Compound, Case, Method, Remark, Result
"HfO₂(1̄11) in the monoclinic phase, hydroxylated, with 2.3 atop and 2.3 bridge-site OH per nm² and 3.1 OH per nm² exchanged for Cl", 1.31 nm² cell, r2SCAN+rVV10, from a provisional projection, "average Hf-O back-bond ICOHP before surface modification (bonds that stay intact, surface Hf that receives 1 added Cl) -4.31 eV; mean ICOHP of remaining hafnium–oxygen back bonds after the modification at surface Hf attached to 1 added Cl -4.42 eV"
"initially bare rutile SnO2(110), after replacing 0.8 O per nm² by 2 Cl each", 1.29 nm² cell, r2SCAN+rVV10, from a provisional projection; sensitive to the slab's thickness, "average Sn-O back-bond ICOHP before surface modification (bonds that stay intact, surface Sn that receives 1 added Cl) -4.54 eV; mean ICOHP of remaining tin–oxygen back bonds after the modification at surface Sn attached to 1 added Cl -4.61 eV"
"HF/Y₂O₃(111) (bixbyite phase, coverage 9.3 nm⁻², clean starting surface)", 1.94 nm² cell, r2SCAN+rVV10, "a rebuilt layer, which a real surface needn't reach; from a provisional projection", "average Y-O back-bond ICOHP before surface modification (bonds that stay intact, surface Y that receives 1 added F) -3.55 eV; mean ICOHP of remaining yttrium–oxygen back bonds after the modification at surface Y attached to 1 added F -3.29 eV"
originally bare (101̄0) face of wurtzite-type ZnO after uptake of 6.0 HBr molecules per square nanometer, 1.34 nm² cell, r2SCAN+rVV10, "a rebuilt layer, which a real surface needn't reach; from a provisional projection", "average Zn-O back-bond ICOHP before surface modification (bonds that stay intact, surface Zn that receives 1 added Br) -2.41 eV; mean ICOHP of remaining zinc–oxygen back bonds after the modification at surface Zn attached to 1 added Br -1.78 eV"
F-containing a-SiO₂ after O → 2 F exchange at 0.7 O/nm² (rearranged structure), 1.45 nm² cell, r2SCAN+rVV10, from a provisional projection; one patch of a glass that a learned potential made, "average Si-O back-bond ICOHP before surface modification (bonds that stay intact, surface Si that receives 1 added F) -8.97 eV; mean ICOHP of remaining silicon–oxygen back bonds after the modification at surface Si attached to 1 added F -9.14 eV"
"MgO(100), initially unterminated, after 2.8 O/nm² were exchanged for 2 Br each", 1.41 nm² cell, r2SCAN+rVV10, "a rebuilt layer, which a real surface needn't reach; from a provisional projection", "average Mg-O back-bond ICOHP before surface modification (bonds that stay intact, surface Mg that receives 1 added Br) -1.37 eV; mean ICOHP of remaining magnesium–oxygen back bonds after the modification at surface Mg attached to 1 added Br -1.38 eV"
"reconstructed, initially bare β-Ga₂O₃(010) surface with 0.7 HCl/nm² adsorbed", 1.37 nm² cell, r2SCAN+rVV10, "a rebuilt layer, which a real surface needn't reach; from a provisional projection", "average Ga-O back-bond ICOHP before surface modification (bonds that stay intact, surface Ga that receives 1 added Cl) -5.03 eV; mean ICOHP of remaining gallium–oxygen back bonds after the modification at surface Ga attached to 1 added Cl -5.05 eV"
"hydroxyl-terminated monoclinic-phase ZrO₂(1̄11) carrying 4.5 bridging OH groups per nm², after 0.8 OH groups per nm² were each replaced by one Br", 1.33 nm² cell, r2SCAN+rVV10, from a provisional projection, "average Zr-O back-bond ICOHP before surface modification (bonds that stay intact, surface Zr that receives 1 added Br) -3.87 eV; mean ICOHP of remaining zirconium–oxygen back bonds after the modification at surface Zr attached to 1 added Br -4.02 eV"
initially bare rutile-phase TiO₂(110) with O replaced by Cl (2 Cl per O) at an areal density of 7.8 O nm⁻², 1.15 nm² cell, r2SCAN+rVV10, "a rebuilt layer, which a real surface needn't reach; from a provisional projection; sensitive to the slab's thickness", average ICOHP of the intact Ti–O back bonds before surface modification (lifted surface Ti bonded to 4 added Cl) -6.08 eV; average ICOHP of the intact Ti–O back bonds after modification for a lifted surface Ti atom bonded to 4 added Cl -3.88 eV
"hydroxylated bixbyite In₂O₃(111) [3.4 bridging OH nm⁻², 3.4 OH nm⁻² → F]", 1.78 nm² cell, r2SCAN+rVV10, from a provisional projection, "average In-O back-bond ICOHP before surface modification (bonds that stay intact, surface In that receives 1 added F) -3.45 eV; mean ICOHP of remaining indium–oxygen back bonds after the modification at surface In attached to 1 added F -3.51 eV"
initially bare a-InGaZnO₄ with 7.7 HBr adsorbed per nm², 1.16 nm² cell, r2SCAN+rVV10, "a rebuilt layer, which a real surface needn't reach; from a provisional projection; one patch of a glass that a learned potential made", "average Zn-O back-bond ICOHP before surface modification (bonds that stay intact, surface Zn that receives 1 added Br) -2.09 eV; mean ICOHP of remaining zinc–oxygen back bonds after the modification at surface Zn attached to 1 added Br -1.91 eV"
rearranged model of amorphous Al₂O₃ with OH termination in which fluorine replaces 0.9 OH groups per square nanometer, 1.11 nm² cell, r2SCAN+rVV10, from a provisional projection; one patch of a glass that a learned potential made, "average Al-O back-bond ICOHP before surface modification (bonds that stay intact, surface Al that receives 1 added F) -5.72 eV; mean ICOHP of remaining aluminum–oxygen back bonds after the modification at surface Al attached to 1 added F -5.75 eV"
reconstructed hydroxylated (0001) surface of hexagonal La₂O₃ with 2.5 of its OH groups per nm² replaced by bromine, 1.20 nm² cell, r2SCAN+rVV10, "a rebuilt layer, which a real surface needn't reach; from a provisional projection", "average La-O back-bond ICOHP before surface modification (bonds that stay intact, surface La that receives 1 added Br) -3.09 eV; mean ICOHP of remaining lanthanum–oxygen back bonds after the modification at surface La attached to 1 added Br -3.10 eV"
"TiN(111), with a full layer of O in the places of the next N, after adsorbing 19.4 F per nm²", 0.93 nm² cell, r2SCAN+rVV10, "a rebuilt layer, which a real surface needn't reach; from a provisional projection", average ICOHP of the intact Ti–O back bonds before surface modification (lifted surface Ti bonded to 3 added F) -4.21 eV; average ICOHP of the intact Ti–O back bonds after modification for a lifted surface Ti atom bonded to 3 added F -4.71 eV
"Mo(110) + 0.5 ML O (2×1, 3-fold hollow) + 14.3 Cl(ads) per nm²", 1.12 nm² cell, r2SCAN+rVV10, "a rebuilt layer, which a real surface needn't reach; from a provisional projection", average ICOHP of the intact Mo–O back bonds before surface modification (lifted surface Mo bonded to 3 added Cl) -3.89 eV; average ICOHP of the intact Mo–O back bonds after modification for a lifted surface Mo atom bonded to 3 added Cl -7.87 eV